DFT results

[DFT (r2SCAN)] Ga₄GeC₄(0001) in #186: specific surface energy = 0.5 J m-2
[r2SCAN+U] CuY₃O₆ in #2: elastic shear modulus = 68 GPa, modulus of elasticity = 178 GPa
[DFT (r2SCAN)] Al₅MgSc₂ in #123: mean energy for a set of vacant lattice sites = 1.38 eV
[r2SCAN+U] Al₃FeSr₂O₈ in #4: density = 3.71 g/cm³, signed distance to the hull of all other phases (positive above) = 22 meV atom⁻¹
[DFT (r2SCAN)] Hf₅Ge₃ in #193: elastic shear modulus = 83 GPa, modulus of elasticity = 208 GPa
[DFT (PBEsol)] Ti5Si3 in I4/mcm, neutral Ti vacancy, Ti-rich: ΔEf = 2.6 eV
[B3LYP] Ta₁₆InBa₇O₄₈ in #8 (remark: the magnetic order is undecided): largest atomic magnetic moment = 0.20 Bohr magnetons, magnetisation μ0M = 0.01 T
[r2SCAN+rVV10] stannite InZn₂CuS₄: minimum surface energy among terminations of the (001) plane = 0.882 J m-2
[the study of doping limits (r2SCAN, against HSE06's band edges)] Na₂KSb in #225: n-type Fermi-level limit below EC = 0.40 eV, p-type Fermi level limit above Ev = -0.52 eV
[BEEF-vdW, on RPBE's structures] RhNiAs(210) in #62, slab: large: ΔE_ads of C* (DFT, BEEF-vdW) = 2.40 eV, E_ads of CH₃ (BEEF-vdW) = 0.74 eV, difference in adsorption energies (C minus CH₃) at the BEEF-vdW level = 1.67 eV
[hybrid DFT (HSE06)] MgTbCsTe₃ in #63: formation energy from the elements = -1.4 eV/atom
[hybrid DFT (HSE06)] scheelite strontium tungstate in #88: theoretical min. direct gap = 6.07 eV, theoretical band gap in the presence of spin-orbit coupling = 6.03 eV
[DFT (r2SCAN)] NbCsN₂ in #61: net magnetization = 0.0 μB per atom
[the study of a defect in HSE06 (with r2SCAN's lattice and size correction)] titania-II in #60, substitutional Na impurity at the Ti site: HSE06 donor ionization energy = 2.96 eV, HSE06 defect acceptor level above the VBM = 1.26 eV, deepest defect transition level measured from the nearer of the VBM and CBM (HSE06) = 1.26 eV
[the study of a defect (r2SCAN, against HSE06's band edges)] Be₂Ge₂As₃P in #5, antisite Ge on the As sublattice: ΔEf of the defect at midgap under optimal growth conditions for its formation = 0.72 eV, defect formation energy at mid-gap on the lowest-energy site under the most favorable growth conditions = 0.72 eV
[LDA against the same structure relaxed again] calcite lutetium borate in #167, compare: structure: total energy in the local density approximation minus that of the lower structure in the attempt's report = 68 meV atom⁻¹
[DFT (r2SCAN)] CoNbB₃ in #63: density = 7.07 g/cm³, signed distance to the hull of all other phases (positive above) = 9 meV atom⁻¹, cohesive energy Ec = 6.51 eV/atom, electronic density of states at the Fermi level N(EF) = 0.26 per eV per atom
[Boltzmann equation in r2SCAN+U] CaZn7Ni8O16 in R-3m, temperature: 300: average frequency-normalised phonon broadening at room temperature from r2SCAN+U Boltzmann transport calculations = 3.81 %
[r2SCAN+rVV10] Ga₂Si₂O₇ in #14: volume = 11 Å^3/atom
[DFT (r2SCAN)] Ni₃Co₈ in #12: largest atomic magnetic moment = 2.01 Bohr magnetons, magnetisation μ0M = 1.66 T, Fermi-level spin polarization magnitude = 66 %, energy of the lowest non-ferromagnetic order relative to the ferromagnetic state = 68 meV per magnetic atom
[r2SCAN+rVV10] ZnMg₂As₂(0001) in #156: specific surface energy = 0.8 J m-2
[r2SCAN, against HSE06's band edges] ordered In₀.₅Ga₁.₅O₃ in #2, substitutional Sc impurity at the Ga site: donor level below the CBM = 3.06 eV, deepest defect energy level (above the VBM or below the CBM, whichever is closer) = 0.70 eV
[DFT (r2SCAN)] Zn₂Au₃La in #191: bulk modulus B0 = 108 GPa
[RPBE] ZrCuGe in Pnma, (101) surface, slab: large: RPBE-calculated hydrogen adsorption energy ΔE_H* = -0.86 eV